First-principles data

With r2SCAN, we obtain for Mg14AlSb (Amm2) a resistivity × MFP, worst axis of 17.7 ×10⁻¹⁶ Ω m².

With r2SCAN, we obtain for BaPdAl (P213) an absorption cross section per particle volume (C_abs/V) for a small sphere immersed in water, 400 to 700 nm of 24 μm²/μm³ and an absorption cross section per particle volume (C_abs/V) for a small sphere immersed in water, 700 to 1350 nm of 7.1 μm²/μm³.

With r2SCAN, we obtain for Cd1 Na4 Tl3 (P-4m2) a spectral reflectance R(λ) at 450 nm of 66 %, a spectral reflectance R(λ) at 550 nm of 68 %, a spectral reflectance R(λ) at 633 nm of 67 % and a spectral reflectance R(λ) at 650 nm of 67 %.

With HSE06, we obtain for Au1 K4 P2 Rb1 (P63/mmc) a theoretical minimum vertical gap between the valence and conduction bands of 1.26 eV, a theoretical band gap in the presence of spin-orbit coupling of 1.21 eV and a theoretical spin-orbit-corrected direct band-gap energy of 1.21 eV.

Calculations on BaPtSb2 (Cmcm) with r2SCAN+rVV10 yield a bulk modulus K of 70 GPa.

With r2SCAN+U, we obtain for F6 Mn1 Pt1 (R-3) a ΔHf of -2.13 eV atom⁻¹.

Calculations on Ag1 N1 Zr2 (Cmcm) with r2SCAN yield a nearest-neighbour Zr–N distance of 2.24 Å and a smallest silver–silver separation d_min of 2.75 Å.

With r2SCAN, we obtain for RuAs (Pnma) a C11 of 344 GPa, a C12 of 130 GPa, a C13 of 138 GPa, a C22 of 250 GPa, a C23 of 142 GPa and a C33 of 294 GPa.

With r2SCAN, we obtain for Ag2 P2 Si1 (I-42d) a valence-band separation Ev1 − Ev2 of 0.87 eV.

Calculations on Pr1 Rb1 S2 (R-3m) with r2SCAN+rVV10 yield a bulk modulus K of 44 GPa.

With r2SCAN, we obtain for Ag8 Sr1 Zn4 (I4/mmm) a spectral reflectance R(λ) at 450 nm of 77 %, a spectral reflectance R(λ) at 550 nm of 81 %, a spectral reflectance R(λ) at 633 nm of 81 % and a spectral reflectance R(λ) at 650 nm of 81 %.

Calculations on Br6 Eu1 Sn2 (R-3m) with HSE06 yield a theoretical minimum vertical gap between the valence and conduction bands of 1.59 eV.

With r2SCAN, we obtain for Ag7Al3 (Pm) an unscreened free-electron (Drude) plasma energy of 6.87 eV, a lowest bare plasma energy over all polarisations of 6.00 eV, a plasmonic quality factor −ε1/ε2 at 633 nm of 1.2, an opaque-surface solar absorptance α_sol of 22 %, a visible light transmission (VLT) through a 10 nm film of 27 % and a spectral width of the indefinite-permittivity range of 0.00 eV.

With r2SCAN, we obtain for Ba1 Ce2 Mn1 N4 (Cmcm) a manganese 3d occupation number per atom of 5.2, a band center ε_3d − E_VBM of occupied Mn states of -2.92 eV, a nitrogen 2p occupation number per atom of 4.1 and a band center ε_2p − E_VBM of occupied N states of -2.78 eV.

With r2SCAN, we obtain for B1 Bi2 O5 (Cmc21) a Bi 6s partial density of states at the Fermi level per eV per Bi atom of 0.20, a Bi 6p partial density of states at the Fermi level per eV per Bi atom of 0.025, a B 2p partial density of states at the Fermi level per eV per B atom of 0.011 and an O 2p partial density of states at the Fermi level per eV per O atom of 0.34.

With r2SCAN, we obtain for Zr2N2S (P-3m1) a modulus of rigidity of 85.0 GPa, a Young's modulus (Y) of 218 GPa, a Poisson's ratio ν of 0.28, a theoretical density of 5.52 g/cm3, a K of 168 GPa and an AU of 0.36.